| compound | symmetry | theory | σ_abs/V for a small spherical nanoparticle in water at λ = 400–700 nm [μm²/μm³] | σ_abs/V for a small spherical nanoparticle in water at λ = 700–1350 nm [μm²/μm³] |
|---|---|---|---|---|
| Mo₂Al₈Si | C2/m, monoclinic | DFT (r2SCAN) | 7.7 | 4.1 |
| Zr₄IrPt | P4/mcc, tetragonal | DFT (r2SCAN) | 15 | 4.4 |